DFT results

SiH2Cl on Co/Si-terminated CoSi(100) with 8.5 preadsorbed Cl atoms/nm², simulation cell of 1.17 nm² in the surface plane
functional: rev-vdW-DF2
remark: the surface itself rearranges; the layer rearranges into a higher form than its reference, and a lower one may exist
shortest adsorbate-to-substrate Si–Co bond distance: 2.29 angstrom
shortest Si_ads–Si_surf distance: 2.75 angstrom
shortest adsorbate-to-substrate H–Co bond distance: 1.58 angstrom
longest Si-H bond length in the adsorbate: 1.70 angstrom
Si–Cl bond distance in the adsorbate: 2.08 angstrom

SiHI2 adsorbed on the Si-terminated CoSi2(111) surface
functional: rev-vdW-DF2
remark: some starts fell apart, so it may be short-lived
shortest adsorbate-to-substrate Si–Co bond distance: 2.29 angstrom
shortest Si_ads–Si_surf distance: 2.82 angstrom
I–Si bond distance in the adsorbate: 2.54 angstrom
Si–H bond distance in the adsorbate: 1.50 angstrom